Computed values

According to GGA-PBE, Cr2SiO6 (P42/mnm, No. 136) has a density ρ of 4.65 g/cm^3, a decomposition energy (negative if stable) of 100 meV per atom, an atomisation energy per atom of 5.60 eV per atom and a Fermi-level density of states of 0.20 per eV per atom.